crystal	system	functional	remark	TS Si···F distance (bond cleavage) [angstrom]	ν_imag of the transition state (magnitude, slab frozen) [cm-1]	net adsorbate charge at the transition state from Bader analysis [e]	ZPVE correction to the forward barrier height [eV]
SiF4(ads) → SiF3(ads) + F(ads) on Si-terminated IrSi(011), axes b < a < c, at an Si precoverage of 15.3 nm⁻²	simulation cell of 1.57 nm² in the surface plane	rev-vdW-DF2	the surface itself rearranges; the layer is metastable; DFT didn't follow the whole path	1.90	84	-0.62	-0.05
fluorine loss from adsorbed SiF2CH3 (SiF2CH3* → SiFCH3* + F*) on the Ni/Si-terminated NiSi(010) slab with bulk axes b < a < c	-	rev-vdW-DF2	-	2.33	61	-0.44	-0.04